Simulation summary

r²SCAN+rVV10 gives W lattice-matched in-plane to an Re(0001) substrate (remark: this method missed its lab check on wetting) a per-atom energy of deposited monolayer 1 relative to the unstrained bulk metal (negative if the film wets the substrate) of 0.50 eV, an energy cost per atom of growing monolayer 2 from strain-free bulk metal of 0.41 eV, an energy cost per atom of growing monolayer 3 from strain-free bulk metal of 0.46 eV, a change in surface energy on adding the first monolayer, relative to the bulk metal of 1.22 J/m2, an Eb per atom at 1 ML vs. free atoms (positive = bound) of 7.85 eV and an energy per film atom to move the first monolayer from on top of the substrate to just below its top layer of 0.20 eV. rev-vdW-DF2//r²SCAN+rVV10 gives initially clean Al(111) after adsorption of 7.3 Cl atoms per nm² (surface unit cell of 0.83 nm²) (remark: a rebuilt layer, which a real surface needn't reach; r2SCAN+rVV10 missed its lab check on level shifts) a Φ of 5.38 eV and a Φ(modified) − Φ(unmodified) of 1.14 eV. rev-vdW-DF2 predicts that AlH(CH3)2 adsorbed on the (110) facet of Al3Ta with Al as the terminating layer has a ZPE change on adsorption of 0.06 eV, a Bader charge on the adsorbate (net) of -0.86 e, a work-function difference between the surface with and without the adsorbate, one adsorbate per 1.4 nm² of -0.07 eV and an ω_max of the adsorbate (harmonic) of 2998 cm⁻¹. harmonic transition-state theory on optB88-vdW//rev-vdW-DF2 predicts that the surface reaction Al(C2H5)2(ads) + RhCl(PF3)2(ads) → Al(C2H5)2Cl(ads) + Rh(PF3)2(ads) on Al/Rh-terminated RhAl(110) (remark: the same calculation in rev-vdW-DF2 missed its lab check on barriers; only an estimate, as no saddle converged) has a 200 °C forward rate constant per site at unit coverages, log10(k/s⁻¹) of 11.1, a 300 °C forward rate constant per site at unit coverages, log10(k/s⁻¹) of 11.4, a 400 °C forward rate constant per site at unit coverages, log10(k/s⁻¹) of 11.6 and a log10 of the reverse rate constant in s⁻¹ at 300 °C, per site at unit coverages of 3.4. LDA on r²SCAN+rVV10 geometries predicts that an unsupported 12-cation-layer slab model of the (10-10) surface of α-Al2O3 (corundum, R-3c) (9 adsorbed H2O per face per 62 Å² surface unit cell, indices based on a 4.8 × 4.8 × 13.0 Å unit cell) (remark: not checked against measurements) has an energy above the bulk α polymorph (corundum, R-3c) plus free H2O at 0 K of -256.4 meV per cation. PBE0-D3(BJ)/SMD//B3LYP-D4 gives the aqueous cleavage of the B-O bond of BF2-OSi(OH)3 (a cluster model of borosilicate glass) by water (helped by H3PO4) (3 further explicit waters, etchant at 1 mol/L, associative path) (remark: this method missed its lab check; no saddle was found, so a constrained structure stands in for it; in ωB97M-V/SMD it lies below a neighboring minimum, so is no barrier from that side) a Gibbs energy of activation Δ‡G for TS1 measured from the isolated reactants (formation of the B-O bond, 25 °C) of 7.9 kJ/mol. r²SCAN+rVV10 gives tetragonal P42/nmc Hf0.5Zr0.5O2 (lattice-matched to the polar phase's (001) plane under -2% biaxial strain, own minimum-energy orientation, cation disorder from a single Hf16Zr16O64 SQS) a density of 8.373 g/cm3 and an effective polar phonon wavenumber of 184 cm⁻¹. r2SCAN gives an O atom (bonded to 1 In and 2 Ga; 3.51 Å from the defect) at an O vacancy holding one H (charge -1; as H on metal; the missing O was bonded to 3 In and 1 Ga; nearest metals Ga at 2.3 Å, In at 2.3 Å, In at 2.4 Å, In at 2.5 Å and Zn at 3.1 Å) in amorphous In-Ga-Zn oxide (In:Ga:Zn = 1:2:1) (remark: not checked against measurements; a learned potential made the glass; it may ionize in a larger cell; metals trap two of the electrons, and in HSE06 such forms are almost never as stable as charge +1; includes a lasting rearrangement of the glass; without the cell's charged background, about 0.2 eV higher per unit of positive charge; with the core hole its sign may differ) an initial-state chemical shift of the O 1s binding energy from its mean in the defect-free film of -0.32 eV and an O 1s binding energy shift in the initial-state approximation, relative to the same atom without the defect of -0.50 eV. HSE06 on r²SCAN geometries predicts that an O atom (bonded to 3 In; to 4 In without the defect; 2.49 Å from the defect) at interstitial H (charge -1; as a hydroxyl; nearest metals Zn at 2.4 Å, Zn at 2.6 Å, In at 2.7 Å, In at 2.7 Å and Zn at 2.8 Å) in amorphous In-Ga-Zn-O (In:Ga:Zn = 2:1:3) (remark: such values missed their lab check; a learned potential made the glass; it may ionize in a larger cell; metals trap two of the electrons, and in HSE06 such forms are almost never as stable as charge +1; includes a lasting rearrangement of the glass) has a C_Q(¹⁷O) of 4.83 MHz. HSE06 (relaxed in HSE06) gives V_O in a-In-Zn-O (In:Zn = 2:1) (N = 168 atoms, sample 7) (remark: a learned potential made the glass; not checked against measurements; the RPA puts such levels lower in energy) a trap depth below EC of the (+2/0) level, with the energetically preferred site taken for each charge of -0.45 eV. r²SCAN-D4//ωB97X-D3(BJ) predicts that gaseous BH2(NEtMe) (name: (ethylmethylamino)borane) (remark: not checked against measurements) has an adiabatic ionization energy of 8.77 eV. harmonic transition-state theory on optB88-vdW//rev-vdW-DF2 predicts that the reaction SiHCl2* → SiHCl* + Cl* on Ni/Si-terminated NiSi(111) (remark: the same calculation in rev-vdW-DF2 missed its lab check on barriers) has a log10(k1/s⁻¹), forward step, T = 200 °C of 9.2, a log10(k1/s⁻¹), forward step, T = 300 °C of 9.8, a log10(k1/s⁻¹), forward step, T = 400 °C of 10.2 and a log10 of the reverse rate constant in s⁻¹ at 300 °C, per site at unit coverages of 5.3. DD-PBE0 on HSE06 geometries predicts that Cl on Si's site in diamond cubic Si in Fd-3m (charge +2, spin 1/2, about C2v symmetry, nucleus: Cl with 2 Si at 2.39 to 2.47 Å, part of the defect, 2.97 Å from the atom with the most spin) has a ³⁵Cl quadrupole coupling constant of -23.9 MHz and a Voronoi spin population of the atom of 0.053 electrons. rev-vdW-DF2 predicts that lone niobium adatom on suspended monolayer 1H-TaS2 with a tantalum monovacancy (as adsorbed) has a Bader partial charge of niobium of 1.55 e, a m_Hirshfeld(Nb) of 0.00 μ_B, a spin moment of the whole cell (N↑ − N↓) of 0 μ_B, a minimum Nb–S distance of 2.49 Å and a minimum Nb–Ta distance of 3.28 Å. RPBE gives a regular Si-N bond near the interface of nitrided SiO2 on Si(001) (1.5 Å into the amorphous SiO2 from interface 1, total charge 0, reaction: Si-N + HF → Si-F + H-N) (remark: one path at one site in one model; may include a change elsewhere in the stack; not checked against measurements) an initial-state energy, EIS, with the lone neutral site and HF in the gas phase as the energy zero of 0.81 eV, an ETS relative to neutral site + HF(g) of 1.38 eV and an energy of the reaction-path end point relative to the neutral site and HF at infinite separation of 0.26 eV. r²SCAN+rVV10 gives Mg-doped monoclinic HfO2 (P21/c) with Mg on 3.12% of cation sites and charge-compensating vacancies on 1.56% of O sites (lattice-matched to the polar phase's (001) plane under +2% biaxial strain, own minimum-energy orientation, cation disorder from a single Hf31MgO63 SQS) a mean Born charge of magnesium of 2.26 e, a mean Born charge of hafnium of 5.10 e and a mean Born charge of oxygen of -2.55 e. ωB97M-V//ωB97X-D3(BJ) gives the gas-phase dissociation Cr(acac)2⁻ → Cr(acac) + acac⁻ (acac: acetylacetonato) (remark: not checked against measurements; spin-contaminated) an energy change on dissociation at 0 K of 2.76 eV. r2SCAN gives the bound vacancy–nitrogen pair in cubic Mo in Im-3m (N neighboring 5 Mo, incl. vacancy formation, μ_N from NH3 with H2 as product) (remark: not checked against measurements) a dissolution energy neglecting zero-point vibrations of 2.67 eV and an E_sol (with ZPE) of 2.25 eV. ωB97X-D3(BJ) gives gaseous TaCl4I a dipole moment μ of 0.58 D. HSE06 on r²SCAN geometries predicts that an O atom (bonded to 4 In; 2.74 Å from the defect) at interstitial H (charge -1; as a hydroxyl; nearest metals Zn at 2.5 Å, In at 2.5 Å, In at 2.5 Å, In at 2.7 Å and Zn at 2.9 Å) in amorphous In-Ga-Zn oxide (In:Ga:Zn = 4:2:3) (remark: such values missed their lab check; a learned potential made the glass; it may ionize in a larger cell; metals trap two of the electrons, and in HSE06 such forms are almost never as stable as charge +1) has a C_Q(¹⁷O) of -2.43 MHz. ωB97M-V//ωB97X-D3(BJ) predicts that gaseous Au(N2) (name: (dinitrogen)gold) has a cation energy change on optimisation from the neutral molecule's geometry (cation isomerises) of -0.81 eV and a ΔE for anion relaxation from the neutral equilibrium structure of -0.04 eV. HSE06 gives V_O defect in the interface region of a-HfO2 on a-InGa3Zn2O8 (0.7 Å into the amorphous InGa3Zn2O8 from interface 1, total charge 0, reaction: the O vacancy + H2 → 2 H on its cations) (remark: one path at one site in one model; an end point may not be fully relaxed; may include a change elsewhere in the stack; not checked against measurements) an initial-state energy, EIS, with the lone neutral site and H2 in the gas phase as the energy zero of 0.38 eV and an ETS relative to neutral site + H2(g) of 1.81 eV. optB88-vdW//rev-vdW-DF2 predicts that the surface reaction HCl(ads) → Cl(ads) + H(ads) on Si-terminated t-WSi2(112), t = tetragonal (remark: not checked against measurements) has an energy change of the surface reaction, each species adsorbed on its own of -1.88 eV. rev-vdW-DF2 predicts that the reaction CH3CHOH* → CH2CHOH* + H* on Ru(0001) has a carbon-hydrogen distance in the activated complex (bond being broken) of 1.46 Å, an abs(ν_imag) at the TS, rigid slab of 845 cm⁻¹, a net Bader charge of the adsorbate at the transition state of -0.18 e and a ZPE difference between transition state and initial state of -0.15 eV.